Nb5Si3C Nowotny phase | r²SCAN | magnetic moment 0.00 μB/atom
K2Mo2RuAs3 (space group Amm2) | GGA-PBE | magnetic moment 0.00 μB/atom
KRh2Sb2 (space group I4/mmm) | r²SCAN+rVV10 | magnetic moment 0.00 μB/atom
Ca2PtGa (space group Amm2) | r²SCAN | magnetic moment 0.00 μB/atom
SrLuCuSe3 (space group Cmcm) | HSE | magnetic moment 0.00 μB/atom
(NH4)2B4O7·H2O (space group Fdd2) | r²SCAN+rVV10 | magnetic moment 0.00 μB/atom
Fe2ScNbO6 (space group P1) | r²SCAN+U | magnetic moment 0.00 μB/atom
PtBr4 (space group I-43m) | r²SCAN+rVV10 | magnetic moment 0.00 μB/atom
RbSbTe2 (space group P6_3/mmc) | r²SCAN+rVV10 | magnetic moment 0.00 μB/atom
Y2Fe2ZnSi3 (space group Amm2) | r²SCAN | magnetic moment 0.63 μB/atom
TlSe (space group I4/mcm) | HSE06+D3 | magnetic moment 0.00 μB/atom
Cs2NaRuCl6 (space group P-3m1) | r²SCAN | magnetic moment 0.10 μB/atom
HgWO4 (mercury tungstate) (space group C2/c) | GGA-PBEsol | magnetic moment 0.00 μB/atom
CePdP (space group P6_3/mmc) | r²SCAN | magnetic moment 0.00 μB/atom
Ba2SmNbO6 (barium samarium niobate) (space group Fm-3m) | r²SCANh (remark: 4f moments left out) | magnetic moment 0.00 μB/atom
Na2IrTeO6 (space group R3) | r²SCAN (remark: the magnetic order is undecided) | magnetic moment 0.10 μB/atom
Ca5B3C3N3 (space group R3m) | r²SCAN+rVV10 | magnetic moment 0.14 μB/atom
AgInI2 (space group I4/mcm) | HSE | magnetic moment 0.00 μB/atom
ZrPdAl (space group P-62m) | r²SCAN | magnetic moment 0.00 μB/atom
MnFe2O4 (space group I212121) | r²SCAN+U | magnetic moment 0.00 μB/atom [measured: MnFe2O4 (spinel, Fd-3m): saturation moment per atom = 0.657 μB (approximate)]
KCuSe (space group I4/m) | r²SCAN | magnetic moment 0.00 μB/atom
TlAgSe (space group F-43m) | r²SCAN+rVV10 | magnetic moment 0.00 μB/atom
NbTeCl (space group R3m) | r²SCAN+rVV10 | magnetic moment 0.00 μB/atom
RbNaO (space group P4/nmm) | r²SCAN | magnetic moment 0.00 μB/atom
Li3FeSb2 (space group I-42d) | r²SCAN | magnetic moment 0.00 μB/atom
Tl2SiS3 (space group P-1) | r²SCAN+rVV10 | magnetic moment 0.00 μB/atom
LiCo2CrO4 (space group P2/c) | r²SCAN+U | magnetic moment 1.12 μB/atom
Li3GaP2 (space group P-4m2) | r²SCAN+rVV10 | magnetic moment 0.00 μB/atom
cubic double perovskite Sr2CrSbO6 | r²SCAN+U | magnetic moment 0.00 μB/atom
ScRh3Zn4 (space group Cmcm) | r²SCAN | magnetic moment 0.00 μB/atom
UPt2GaSi (space group I4mm) | r²SCAN | magnetic moment 0.00 μB/atom
RhO2 (rhodium dioxide) (space group Pa-3) | r²SCAN | magnetic moment 0.26 μB/atom